Computed values

ordered AlSb0.5As0.5 (space group P-4m2, tetragonal), interstitial Ar atom (Ar_{i}), an ordered alloy / r²SCAN+rVV10 / Bader charge of the Ar atom in charge state +2 -0.09 e / Bader charge of the Ar atom in charge state 0 -0.22 e
Al(CH3)3 adsorbed on the CH3CH(CH3)O-precovered Al-terminated Al3Ti(110) surface (3.6 CH3CH(CH3)O/nm²), 1.4 nm² cell / rev-vdW-DF2 (remark: this method missed its lab check on clean surfaces; an adsorbed state may be short-lived) / adsorption energy (negative values indicate binding) -0.39 eV
elementary step Ru(dmbd)(CO)3* → Ru(CH3C(CH2)C(CH2)CH2)(CO)3* + H* on NH-precovered Ru(10-15) (5.9 NH/nm²), 1.69 nm² cell, dmbd: 2,3-dimethylbutadiene / r²SCAN+rVV10//rev-vdW-DF2 (remark: the same calculation in rev-vdW-DF2 missed its lab check on clean surfaces' barriers; the layer rearranges into a higher form than its reference, and a lower one may exist; an adsorbed state may be short-lived; the barrier may be far too high, as the path may not begin at the reactant's lowest pose; the search may have missed a lower arrangement of the layer; further bonds break past the saddle) / activation energy (E_a) relative to the adsorbed reactant state 0.31 eV
Si(100)-(2×1), with one F on each dimer atom, etch step (*Si)2(*SiF)SiF + F(g) → (*Si)2SiF2 + *SiF• (F• breaking the Si-Si dimer bond; biaxially strained by -2%), 1.14 nm² cell / r²SCAN+rVV10 (remark: its k-points omit Γ, so the gap may be too wide) / calculated energy gap E_g of the thin slab with its surface states prior to the reaction 1.41 eV / calculated electronic band gap of the product-adsorbed thin slab, with surface states included 1.13 eV
SiH2Cl2 adsorbed on Si-terminated NbSi2(10-12) precovered with 9.1 Cl per nm², 1.53 nm² cell / rev-vdW-DF2 (remark: the surface itself rearranges; the layer rearranges into a lower form than its reference; an adsorbed state may be short-lived; it may split as it lands; the layer has a lower arrangement that the search missed; the search may have missed a lower arrangement of the layer; may include a further rebuilding of the surface) / d(Cl–Si) in the adsorbate 2.06 Å / d(Si–H) in the adsorbate 1.48 Å
MgZnO2, Pmc2₁ phase, with 6.25% of Mg replaced by Ga (1.3 × 10^21 cm^-3), ordered alloy, periodic array of neutral dopants, at the undoped r2SCAN lattice, no spin-orbit coupling / HSE06 on r²SCAN geometries (remark: not checked against measurements) / rigid-band Fermi level above the CBM of the pristine host at the same electron density 1.103 eV / Fermi-level density of states N(E_F) for the same number of electrons in rigid host bands 2.2e+21 per eV per cm³
the reaction BI3* → BI2* + I* on Mo(110) / rev-vdW-DF2 (remark: this method missed its lab check; no saddle, as the path falls straight to the products; a reactant or product has no intact minimum; further bonds break past the saddle) / proposed-path barrier height above the adsorbed initial state 0.02 eV / apparent barrier along the proposed path, referenced to the gas-phase reactant -1.51 eV
4H-SiC (space group P63mc), S on C's site next to interstitial N, 4H polytype, charge 0, spin 1/2, on the hexagonal site of C, about C1 symmetry / HSE06 (remark: this charge is never the stable one) / sum of C atomic spin populations 0.31 electrons / sum of N atomic spin populations 0.00 electrons / sum of S atomic spin populations 0.02 electrons / sum of Si atomic spin populations 0.67 electrons
zinc-blende GaAs (space group F-43m), As on Ga's site next to a vacancy of Ga, charge 0, spin 1/2, about C1 symmetry, nucleus: Ga with 4 As at 2.43 to 2.52 Å, 2.43 Å from the atom with the most spin / DD-PBE0 on HSE06 geometries (remark: probably depends on the cell's size; the isotropic part lacks core polarization) / A_iso(⁶⁹Ga) -32.1 MHz / Ga-69 dipolar hyperfine constant A_dip (A∥ = A_iso + 2A_dip) 4.50 MHz
subsurface O_i in Ir(111), the most weakly bound atom of an adsorbed layer of 15.5 O atoms/nm² (9 per cell), with the others left on the surface, most stable site 2.15 to 4.3 Å deep / rev-vdW-DF2 / smallest of the three oxygen vibration frequencies in the rigid-lattice approximation 640 cm^-1 / middle of the three vibrational frequencies of O (host atoms fixed) 645 cm^-1 / vibrational wavenumber of O in the frozen host (highest of its three modes) 652 cm^-1
polar orthorhombic HfO2 (space group Pca21, orthorhombic), O vacancy defect next to a Si substitutional on Hf (Vac_{O}–Si_{Hf}), charge -1, spin 1/2, on the O site with 3 Hf at a mean 2.10 Å, about C1 symmetry, nucleus: Hf with 6 O at 2.00 to 2.29 Å, 3.28 Å from the atom with the most spin / DD-PBE0 on HSE06 geometries (remark: the electron may be partly the host's own) / Voronoi spin population of the atom 0.075 electrons
adsorbate-free Cu(111), C atom (bonded to 3 H and N; one of 4 alike) of intact adsorbed W(NtBu)2(NMe2)2, coverage 0.67 per nm² / RPBE ΔSCF on r²SCAN+rVV10 geometries (remark: its lab check passed, but had no case like this) / C 1s binding energy (referenced to the Fermi level, calibrated to one measured line) 285.47 eV
tetragonal SrTiO3, F substitutional on O next to an Al substitutional on Ti (F_{O}–Al_{Ti}), charge +1, spin 1/2, on the O site with 4 Sr and 2 Ti at a mean 2.49 Å, about C1 symmetry, nucleus: Sr with 11 O at 2.68 to 2.82 Å and 1 F at 2.94 Å, 2.72 Å from the atom with the most spin / HSE06 (remark: some of the distortion may be the host's own) / Voronoi spin population of the atom -0.005 electrons / l = 0 projected spin population in the atom's PAW sphere -0.003 electrons / d-orbital spin population in the atom's PAW sphere -0.003 electrons
a-GaZnO (Ga:Zn = 1:1), O atom (neighbours Ga at 1.80 Å (which has 4 O), Ga at 1.84 Å (4 O), Zn at 1.96 Å (4 O)), defect-free, quenched sample 5, 1 eV broadening, energy scale calibrated to ZnO's measured peak / r²SCAN with a full core hole (remark: not checked against measurements; a learned potential made the glass) / X-ray absorption cross-section σ at O K-edge peak 1 of 2 1.17 Mb / X-ray absorption cross-section σ at the 2nd of 2 O K-edge peaks 0.73 Mb
SiH3CH3 adsorbed on Si-terminated C54-TiSi2(111) precovered with 5.9 I per nm², 1.36 nm² cell / RPBE//rev-vdW-DF2 (remark: the same calculation in rev-vdW-DF2 missed its lab check on clean surfaces; the layer has a lower arrangement that the search missed) / adsorption energy (negative values indicate binding) 0.34 eV
Au (space group Fm-3m), Rh on Au's site at the 1/2⟨110⟩ 60° dislocation, Burgers vector 1/2⟨110⟩, line along ⟨110⟩, glide plane (111), one defect per 8.7 Å of line / PBEsol (remark: the same calculation in r2SCAN missed its lab check in other metals) / E_b to the dislocation, positive if attractive 0.03 eV
monoclinic ZrO2 (space group P21/c, monoclinic), O vacancy defect next to a Si substitutional on Zr (Vac_{O}–Si_{Zr}), charge +1, spin 1/2, on the O site with 3 Zr at a mean 2.09 Å, about C1 symmetry, nucleus: Si with 4 O at 1.66 to 1.70 Å, part of the defect, 3.36 Å from the atom with the most spin / DD-PBE0 on HSE06 geometries (remark: this charge is never the stable one) / Voronoi spin population of the atom 0.011 electrons
gaseous SnMe3(NiPr2), name: (diisopropylamido)trimethyltin / ωB97M-V//ωB97X-D3(BJ) / ΔE_relax (cation, neutral geometry → cation geometry) -0.47 eV
gas-phase dissociative electron attachment e⁻ + SiMe3(CH2tBu) → SiMe2(CH2tBu)⁻ + CH3 / CCSD(T)//ωB97X-D3(BJ) (remark: not checked against measurements) / thermochemical threshold E_th(0 K) 2.82 eV
amorphous InGaZnO4 with a low mass density of 5.24 g cm⁻³, O atom (neighbours Ga at 1.84 Å (which has 4 O), Zn at 1.91 Å (4 O), Zn at 1.97 Å (5 O), In at 2.63 Å (4 O); H at 2.05 Å; 2.05 Å from the defect) at an O vacancy with one H 3.1 Å away (charge -1; as H on metal; the missing O was bonded to 1 In, 2 Ga and 1 Zn; the metals nearest to the vacant site are Zn at 1.6 Å, In at 2.0 Å, Ga at 2.3 Å, In at 3.2 Å and Ga at 3.4 Å) / LAK ΔSCF on r²SCAN geometries (remark: not checked against measurements; a learned potential made the glass; it may ionize in a larger cell; metals trap two of the electrons, and in HSE06 such forms are almost never as stable as charge +1; without the cell's charged background, about 0.2 eV higher per unit of positive charge) / O 1s core-level binding energy shift relative to the O average in the defect-free film -0.52 eV
a free-standing (111) film of 6 cation layers cut from monoclinic (P21/c) HfO2, bare, doped with 2 La for Hf and 1 O vacancy per 49 Å² cell, dopants in the second cation layer / r²SCAN+rVV10 (remark: not checked against measurements) / avg. effective CN of La 6.55 / mean La–ligand bond length 2.433 Å / average Bader effective charge of La 2.15 e / La–La nearest-neighbour separation 3.58 Å / separation of the closest La–V_O pair 1.59 Å / average change in the vectors between bonded atoms far from any dopant 0.05 Å
MoBr4* → MoBr3* + Br* on Si-terminated Mo3Si(110) with 8.9 Si/nm² preadsorbed, 1.35 nm² cell / optB88-vdW//rev-vdW-DF2 (remark: the same calculation in rev-vdW-DF2 missed its lab check on clean surfaces' barriers; the saddle has no imaginary mode on a rigid slab) / TS energy vs. gas-phase reactant -2.40 eV
In-Ga-Zn oxide (amorphous, 3:2:1 metal atomic ratio), O atom (bonded to 3 In at 2.06 to 2.26 Å), defect-free, quenched sample 8 / LAK on r²SCAN geometries (remark: such values missed their lab check; a learned potential made the glass; the sign means little, as η is near 1) / ¹⁷O quadrupole coupling constant (C_Q) -4.81 MHz
RuTi (space group Pm-3m), Ag on Ru's site, rich limits set by the pure elements or spontaneous vacancies, ignoring other compounds / optB86b-vdW on r²SCAN geometries (remark: not checked against measurements) / heat of solution of bulk silver at the Ru-rich limit 2.38 eV / heat of solution of bulk silver at the Ti-rich limit 0.85 eV
InP (space group F-43m, cubic), ordered alloy with Be substituting for 1 of 8 In atoms, neutral In7BeP8 cell of symmetry F-43m, in tension along [111], other stresses relaxed / r2SCAN / lateral strain in the [1-10] direction at 1% elongation -0.3 % / lateral strain in the [1-10] direction at 2.5% elongation -0.7 % / lateral strain in the [1-10] direction at 5% elongation -1.2 % / lateral strain in the [1-10] direction at 7.5% elongation -1.7 % / lateral strain in the [1-10] direction at 8.8% elongation -1.9 % / lateral strain in the [1-10] direction at 10% elongation -2.0 %
F + Ga(CH3)3 → HF + Ga(CH2)(CH3)2 (abstraction, gas phase) / ωB97X-D3(BJ) / entropy of activation at 298 K and 1 bar (doublet pathway, from separated reactants) -126.4 J/(mol K) / ΔE_ZPE (doublet TS minus separated reactants) -8.9 kJ/mol
single added Rh atom in borophosphosilicate glass of composition B:P:Si = 3:2:14, charge +1, Fermi level at mid-gap, mean over cells' lowest sites / PBEsol on r²SCAN geometries (remark: not checked against measurements; the glass is a bond-switching model) / solution energy relative to bulk Rh 4.17 eV / E_sol vs. isolated Rh atom -2.51 eV
substitutional In on an Hf site near the amorphous HfO2/amorphous InGa3Zn2O8 interface, 0.6 Å into the amorphous HfO2 from interface 2, at a site bonded to 6 O, Fermi level at the VBM of amorphous InGa3Zn2O8, against tetragonal In and hcp Hf / HISS (remark: one site in one model; a hybrid's energy for a metal is a doubtful reference; not checked against measurements) / E_f (q = 0) 7.98 eV / E_f (q = -1) 9.34 eV
NH3* dissociation to NH2* + H* on F/Rh(111) with 11.9 F atoms/nm², 1.01 nm² cell / optB88-vdW//rev-vdW-DF2 (remark: the same calculation in rev-vdW-DF2 missed its lab check on clean surfaces' barriers) / activation energy (E_a) relative to the adsorbed reactant state 2.73 eV / coverage-induced shift of the transition-state energy from its clean-surface value, both relative to the gas phase 0.06 eV
c-BN, Mg substitutional on B (Mg_{B}), charge 0, spin 1/2, about C3v symmetry, nucleus: B with 4 N at 1.55 to 1.57 Å, 2.74 Å from the atom with the most spin, mean of 3 alike / DD-PBE0 on HSE06 geometries / isotropic component of the boron-11 hyperfine interaction -4.36 MHz / dipolar hyperfine coupling T of ¹¹B (A∥ = a_iso + 2T) 0.56 MHz / ¹¹B quadrupolar coupling constant C_Q -0.15 MHz / Voronoi spin population of the atom -0.003 electrons
alpha-Al2O3, Y substitutional on Al next to a Cl substitutional on O (Y_{Al}–Cl_{O}), charge 0, spin 1/2, about C1 symmetry, nucleus: O with 4 Al at 1.86 to 1.99 Å, 3.13 Å from the atom with the most spin / HSE06 (remark: this charge is never the stable one) / p contribution to the site's PAW-sphere spin magnetisation 0.009 electrons
F⁻-induced Si–Ge bond scission in the SiGe model cluster Si(SiH3)2(OH)-GeH3 in water, 3 further explicit waters, etchant at 1 mol/L, associative path / r²SCAN-D4/SMD//B3LYP-D4 (remark: this method missed its lab check; no saddle was found, so a constrained structure stands in for it) / ΔG‡(TS2) with respect to the separated reactants for Si–Ge bond scission at 25 °C 25.5 kJ/mol